Computed values

Crystal & Symmetry & System & Method & Remark & Result \\
\hline
Cu$_2$AuPd$_5$ & I4/mmm & - & vdW-DF2 & - & density of states within about 0.4 eV of the Fermi level 0.844 states/eV per atom \\
Pd4Bi4Te3Se & R3 & - & r²SCAN & - & volume 25 Å³ per atom \\
GaGeSb & R-3m & - & SevenNet-l3i5 (machine-learned potential) & - & formation energy -0.1 eV per atom \\
NiTeS$_2$ & R-3m & neutral S vacancy, 28-atom host supercell & r²SCAN+SOC & - & density of states within about 0.4 eV of the Fermi level 0.547 states/eV per atom \\
(101) VCs$_2$Cl$_4$Br$_2$ surface & I4/mmm & 11.9-Å-thick slab & r²SCAN & - & ionization potential 6.0 eV \\
Ni$_2$MgP$_2$ & I4/mmm & Mn-for-Ni substitution, 1 of 10 replaced & LDA & doubtful: it includes the strain energy of another functional's geometry & substitution energy 0.0 eV \\
(001) Ti$_5$C$_4$O surface & Immm & 7.6-Å-thick slab & LDA & - & density of states within about 0.2 eV of the Fermi level 0.282 states/eV per atom \\
In$_3$IrCa$_3$Ge$_2$ & P31m & Si-for-Ge substitution, 1 of 6 replaced & BEEF-vdW & - & substitution energy 0.4 eV \\
(101) rutile-type CaCl$_2$ surface & - & 13.9-Å-thick slab & vdW-DF & doubtful: the cells may differ in a second way, such as a distortion that only some of them made, so their differences needn't come from the stated change & surface energy 0.4 J/m² \\
(110) IrZrScMg surface & F-43m & 14.1-Å-thick slab & vdW-DF2 & doubtful: the cells may differ in a second way, such as a distortion that only some of them made, so their differences needn't come from the stated change & work function 2.5 eV \\
SnPd$_4$Ca$_2$Si$_3$ & P-4m2 & Ge-for-Si substitution (5-fold site), 1 of 12 replaced & HISS & - & density of states within about 0.4 eV of the Fermi level 0.357 states/eV per atom \\
AuPd$_6$Fe$_2$ & Fmmm & - & r²SCAN+rVV10 & - & density of states within about 0.4 eV of the Fermi level 0.642 states/eV per atom; spin polarisation near the Fermi level -53.02 %; largest spin moment on one atom 3.487 μB \\
TlAgNa$_2$Cl$_6$ & R3 & Pb-for-Tl substitution, 1 of 4 replaced & HSE & doubtful & net spin moment of the cell 1 μB \\
Mn2Ir9Rh & P4/mmm & Au substituting for Rh, 1 in 4 & r²SCAN & - & lattice constant a 3.827 Å; lattice constant c 11.50 Å; mean distance from the doped site to its 12 nearest neighbours 2.762 Å; change in volume per atom 0.458 % \\
PdBaSe$_2$ & Cmcm & - & optPBE-vdW & - & bulk modulus 37 GPa \\
La5GaAl2 & I4/mcm & In substituting for Al, 1 in 8 & r²SCAN & - & density of states within about 0.4 eV of the Fermi level 0.963 states/eV per atom \\
Sc$_5$Ge$_3$ & P6$_3$/mcm & Nb-for-Sc substitution (8-fold site), 5% Nb substitution & r²SCAN & - & lattice constant a 7.934 Å; lattice constant c 5.842 Å; mean distance from the doped site to its 8 nearest neighbours 2.825 Å; change in volume per atom -1.050 % \\
TiNiLa$_2$O$_6$ & R-3 & - & PET-OMat-S (machine-learned potential) & not the ground state; without LO-TO splitting & highest zone-center phonon frequency 701 cm⁻¹ \\
Sn$_2$TaS$_3$Se$_3$ & P3m1 & neutral Ta vacancy, 36-atom host supercell & rVV10 & - & density of states within about 0.4 eV of the Fermi level 0.246 states/eV per atom \\
(001) HgSe surface & Pmmn & 19.2-Å-thick slab & GAM & - & work function 4.5 eV \\
GaIrZr$_4$ & P4/mcc & neutral antisite Zr on the Ga sublattice, 24-atom cell, μ$_i$ = μ$_i$(pure element) & rev-vdW-DF2 & doubtful: it includes the strain energy of another functional's geometry & formation energy 1.9 eV \\
Au$_6$MgBa$_2$Si & R-3m & In-for-Au substitution, 1 of 18 replaced & HSE & - & substitution energy 0.5 eV \\
Ru6Ta3Mo3Ni4 & Fmm2 & - & r²SCAN & - & mean distance from Ta to its 12 nearest neighbours 2.759 Å \\
ZnNiPdSr & R3m & - & GGA-PBEsol & - & elastic constant C13 22.33 GPa; elastic constant C33 92.94 GPa; elastic constant C44 14.63 GPa; Poisson's ratio (Hill average) 0.289; longitudinal speed of sound in a polycrystal 3.926 km/s; transverse speed of sound in a polycrystal 2.139 km/s \\
CsF2 & I4/mmm & K substituting for Cs, 20% K & r²SCAN & - & density of states within about 0.4 eV of the Fermi level 0.645 states/eV per atom \\
(11-20) Sc$_4$MgC$_2$S surface & P-6m2 & 8.4-Å-thick slab & r²SCAN+D3(BJ) & - & density of states within about 0.2 eV of the Fermi level 0.460 states/eV per atom \\
Al$_2$GaIn$_4$As$_7$ & R3m & neutral antisite Al on the In sublattice (site 4 of 4), 42-atom cell, μ$_i$ = μ$_i$(pure element) & PET-MAD-S 1.6 (machine-learned potential) & - & formation energy -0.5 eV \\
(100) HgCd$_2$S$_2$Te surface & I-4m2 & 10.8-Å-thick slab & LDA & - & ionization potential 5.5 eV \\
Ag3TeSe3Br & R3m & Bi substituting for Se, 1 in 12 & r²SCAN+D4 & - & net spin moment of the cell 1 μB; largest spin moment on one atom 0.335 μB \\
(100) AlAuCa surface & P4/nmm & 6.4-Å-thick slab & HSE & doubtful & work function 3.3 eV \\
(100) NiYP$_2$ surface & I-4m2 & 7.5-Å-thick slab & r²SCAN & - & density of states within about 0.2 eV of the Fermi level 0.523 states/eV per atom \\
Ga$_2$Na$_2$GeSe$_6$ & Fdd2 & In-for-Ge substitution, 1 of 4 replaced & HLE16 & - & calculated widest gap near the Fermi level 2.247 eV; calculated gap between filled and empty levels 0.000 eV \\